Within HSE06, the (001) surface of Na3BrI2 (Immm) (13.3 Å film) is found to have a mean distance to the closest neighbouring atom of 3.049 Å, a height difference between the highest and lowest nuclei in the film of 11.37 Å and a minimum interatomic distance of 2.897 Å.